* Sc2Br4ICl [Cm]: rVV10 harmonic mean of the directional hole effective masses 1.030 mₑ, Voigt–Reuss–Hill shear modulus 8.62 GPa, Young's modulus E in the Hill approximation 22.17 GPa, largest normal-mode wavenumber at the simulation cell's Brillouin-zone center 295.3 1/cm, enthalpy of mixing ΔH$_{mix}$ from the C2/m end members ScBr$_{2}$I and ScBr$_{2}$Cl 2.673 meV/atom, ν (Hill average) 0.286
* Ba2Ag2SeTeH2 [P4mm]: DFT-r2SCAN harmonic mean of the directional hole effective masses 0.713 mₑ
* ordered Hg$_{0.2}$Zn$_{0.8}$S$_{0.2}$Se$_{0.8}$ [No. 119]: DFT-PBEsol harmonic mean of the directional hole effective masses 0.184 mₑ, Voigt–Reuss–Hill shear modulus 25.62 GPa, Young's modulus E in the Hill approximation 67.86 GPa, elastic stiffness constant C$_{11}$ 104.8 GPa, elastic stiffness constant C$_{12}$ 33.08 GPa
* Ag$_{2}$CdS$_{2}$Se$_{2}$Sn [No. 6]: HISS harmonic mean of the directional hole effective masses 0.390 mₑ, enthalpy of mixing ΔH$_{mix}$ from the Pm end members Ag$_{2}$CdSnS$_{4}$ and Ag$_{2}$CdSnSe$_{4}$ 14.35 meV/atom